First-principles data

tetragonal KRbO (P4/nmm, no. 129) was studied in revPBE0, where its theoretical lowest direct bandgap equals 3.515 eV.

tetragonal Zr₂ReRh (P4/mmm, no. 123) was studied in MACE-MPA-0 (machine-learned potential) (remark: without LO-TO splitting), where its highest-frequency Γ mode without LO–TO splitting equals 231 cm-1.

TaIr2In (I4/mmm) was studied in PBEsol, where its cell volume per atom equals 16.0 Å³ per atom.

orthorhombic Zr₃VC₄ (Cmmm, no. 65) was studied in HSE06, where its lowest zone-center optical phonon frequency (negative if imaginary) equals 63.05 cm-1.

orthorhombic NbAu₅ (Cmmm, no. 65) was studied in HSE06 (remark: without LO-TO splitting), where its highest-frequency Γ mode without LO–TO splitting equals 168 cm-1.

Within r²SCAN+D3(BJ), Rb2K3NaF6 (C2) is found to have a direction-averaged optical dielectric constant of 1.935 and a directionally averaged long-wavelength refractive index of 1.391.

Within r2SCAN, monoclinic Mg₂Zn₃SSe₄ (Cm, no. 8) is found to have a harmonic mean of the directional hole effective masses of 0.444 m_e.

rhombohedral GaAl₃As₃Bi (R3m, no. 160) was studied in GFN1-xTB (tight binding), where its lowest zone-center optical phonon frequency (negative if imaginary) equals 28.11 cm-1.